Calculated properties

r2SCAN+rVV10 predicts that a surface Si atom (bonded to 4 Ni and Si, and to Hf and I of the adsorbate; 0.1 Å below the adsorbate-free surface's top heavy atom) beside intact adsorbed HfI4 on bare NiSi(010), in the setting Pnma, whose b is the shortest axis (coverage 0.89 per nm²) (remark: the thin slab distorts; the surface is metastable, as it has a lower form; partly dissociated, with a bond stretched by over 18%; at best metastable, as a reacted form is lower) has a shortest bond length Si-Ni of 2.23 Å, a longest bond length Si-Ni of 2.39 Å, a bond length Si-Si of 2.56 Å, a bond length Si-Hf (to the adsorbate) of 2.67 Å and a bond length Si-I (to the adsorbate) of 2.76 Å.